DFT results

* tetragonal YInAl2N4 (yttrium indium aluminum nitride) [P4/mmm]: DFT (r2SCAN) (remark: doubtful) hole mass (harmonic mean over directions) 0.720 m_e
* NiZrO3 [R3c]: mBJ (remark: doubtful) hole mass (harmonic mean over directions) 5.629 m_e